Computed values

When AgAuK2S2 (Ama2) is calculated with HSEsol+SOC (remark: doubtful: it includes the strain energy of another functional's geometry), the E_rel (reference: P-6m2 ordering, 0% unlike pairs) is 1.180 meV per atom. We ran Hartree-Fock on ordered W0.5Mo0.5Se2 (P-6m2) (P-6m2 site ordering, fraction of unlike pairs = 50%) (remark: doubtful: it includes the strain energy of another functional's geometry) and found that its E_rel (reference: P-6m2 ordering, 0% unlike pairs) is -3.512 meV per atom.